First-principles data

Compound  Space group  Method  Remark  Result
HfV2Al4  I4/mmm  r2SCAN meta-GGA  -  L* (CIELAB colour) 78; CIE a* -4; CIELAB b* 5; metric chroma C*_ab 7
Tl₃In₃CrBr₈  C2/m  r2SCAN+U+rVV10  -  d_NN(Cr–Br) 2.59 Å; d_NN(In–Br) 3.23 Å; d_NN(Tl–Br) 3.26 Å
BaSr6Mg  Amm2  r2SCAN meta-GGA  -  V/N 52.5 Å³/atom
Fe₃Ir₂Pd  P4/mmm  r2SCAN meta-GGA  -  highest spin moment in any atom-centred sphere 3.30 μB
Ag₂Al₇  P-31m  r2SCAN meta-GGA  -  stiffness matrix element C11 143 GPa; stiffness matrix element C12 61.9 GPa; stiffness matrix element C13 79.9 GPa; stiffness matrix element C33 137 GPa; stiffness matrix element C44 46.3 GPa; stiffness matrix element C15 -13.9 GPa
MnTi2Te4  C2/m  r2SCAN meta-GGA  -  average QTAIM atomic volume of Mn 13.6 Å³; average QTAIM atomic volume of Ti 11.7 Å³; average QTAIM atomic volume of Te 35.4 Å³
LaMg₁₁Zn  C2/m  r2SCAN meta-GGA  -  stiffness matrix element C11 77.3 GPa; stiffness matrix element C12 22.0 GPa; stiffness matrix element C13 23.3 GPa; stiffness matrix element C22 81.5 GPa; stiffness matrix element C23 26.4 GPa; stiffness matrix element C33 79.8 GPa
MnGeOTe  P2₁/m  r2SCAN meta-GGA  -  density ρ 5.88 g/cm3
NbW2Se4S2  R3m  r2SCAN+rVV10  -  total magnetic moment per atom 0.00 μB per atom
Mg₄In₃  Immm  r2SCAN meta-GGA  -  σ_abs/V for a small spherical nanoparticle in water at λ = 400–700 nm 5.4 μm²/μm³; σ_abs/V for a small spherical nanoparticle in water at λ = 700–1350 nm 2.2 μm²/μm³
V₂Rh₃  Immm  r2SCAN meta-GGA  metallic, and in good metals electrons carry most of the heat  B/G 2.64; longitudinal sound velocity v_L 6.15 km s⁻¹; transverse acoustic velocity 3.08 km s⁻¹; Debye-averaged speed of sound 3.46 km s⁻¹; Debye temperature (Θ_D) 432 K; κ_L,min 1.2 W/m-K
Rb2AgAu3I8  C2/c  r2SCAN+rVV10  -  shear modulus 7.2 GPa; E 18.8 GPa; Poisson ratio (ν) 0.31; density ρ 6.18 g/cm3; modulus of hydrostatic compression 16.3 GPa; universal anisotropy factor A_U 0.60
FeCoSi₂  P2₁  r2SCAN meta-GGA  -  stiffness matrix element C44 153 GPa; stiffness matrix element C55 153 GPa; stiffness matrix element C66 152 GPa; stiffness matrix element C15 2.0 GPa; stiffness matrix element C25 -2.1 GPa; stiffness matrix element C35 -0.6 GPa
Y3Zr2TaN6  C2/m  r2SCAN meta-GGA  -  K_0 227 GPa
CoPdP₂O₇  C2  r2SCAN+U  -  highest spin moment in any atom-centred sphere 2.58 μB
SrCuSn₃  I4mm  r2SCAN meta-GGA  -  ε_1 at 633 nm 0.08; imaginary permittivity ε″ at 633 nm 25